MS2 run on Ta2S5 (space group Cmmm) finished: density of states within about 0.2 eV of the Fermi level = 0.494 states/eV per atom
DFT-PBE run on NiAl (space group P-6m2) finished: density of states within about 0.2 eV of the Fermi level = 0.402 states/eV per atom, mean Fermi velocity = 6.012 10⁵ m/s